DFT results

When an antiparallel bilayer of SnS2 midway between AbC AcB and AbC BaC stacking (under a vertical pressure of 4 GPa, sites lettered from the bottom, anions in capitals) is calculated with rev-vdW-DF2 (remark: not checked against measurements; sensitive to the choice of valence shells), the ΔE (ΔH) relative to AbC AcB stacking is 58.20 meV per unit cell and the vdW gap d_vdW (atomic plane to atomic plane) is 2.625 Å. We ran optB86b-vdW on the PtS2/PtS2 bilayer in AbC CbA registry with the top layer rotated in plane by 180° (8 GPa pressure applied perpendicular to the layers, first letter is the lowest site, anion sites in capitals) (remark: not checked against measurements; sensitive to the choice of valence shells) and found that its ΔE (ΔH) relative to AbC AcB stacking is 533.91 meV per unit cell and its vdW gap d_vdW (atomic plane to atomic plane) is 3.051 Å. When an antiparallel bilayer of SnSe2 with its upper layer shifted 5/12 of the cell's long diagonal from AbC CbA stacking (under a vertical pressure of 8 GPa, sites lettered from the bottom, anions in capitals, AbC AcB is at 1/3) is calculated with r2SCAN+rVV10 (remark: not checked against measurements), the ΔE (ΔH) relative to AbC AcB stacking is 50.04 meV per unit cell, the vdW gap d_vdW (atomic plane to atomic plane) is 2.456 Å and the electrostatic potential difference (vacuum above minus vacuum below) is 67.9 mV. We ran HSE06-D3(BJ) on r2SCAN+rVV10 geometries on the HfSe2/HfSe2 bilayer in AbC CbA registry with the top layer rotated in plane by 180° (4 GPa pressure applied perpendicular to the layers, first letter is the lowest site, anion sites in capitals) (remark: not checked against measurements; sensitive to the layer spacing, which this method didn't relax) and found that its ΔE (ΔH) relative to AbC AcB stacking is 261.79 meV per unit cell. When antiparallel bilayer ZrSe2 halfway between the AbC AcB and AbC BaC stackings (1 GPa pressure applied perpendicular to the layers, first letter is the lowest site, anion sites in capitals) is calculated with r2SCAN+rVV10 (remark: not checked against measurements), the ΔE (ΔH) relative to AbC AcB stacking is 19.34 meV per unit cell and the vdW gap d_vdW (atomic plane to atomic plane) is 3.100 Å. We ran r2SCAN+rVV10 on an antiparallel bilayer of HfS2 with its upper layer shifted 1/6 of the cell's long diagonal from AbC CbA stacking (under a vertical pressure of 1 GPa, sites lettered from the bottom, anions in capitals, AbC AcB is at 1/3) (remark: not checked against measurements) and found that its ΔE (ΔH) relative to AbC AcB stacking is 55.73 meV per unit cell, its vdW gap d_vdW (atomic plane to atomic plane) is 3.214 Å and its electrostatic potential difference (vacuum above minus vacuum below) is 10.4 mV. We ran r2SCAN+rVV10 on antiparallel bilayer PtSe2 halfway between the AbC AcB and AbC BaC stackings (2 GPa pressure applied perpendicular to the layers, first letter is the lowest site, anion sites in capitals) (remark: not checked against measurements) and found that its ΔE (ΔH) relative to AbC AcB stacking is 44.47 meV per unit cell and its vdW gap d_vdW (atomic plane to atomic plane) is 2.849 Å.